Calculated properties

MoRu3 (P6_3/mmc) | LDA | density of states within about 0.2 eV of the Fermi energy 0.945 states/eV per atom
Pd2AuIn4 (C2/m) | HISS | V/N 21.5 A^3/atom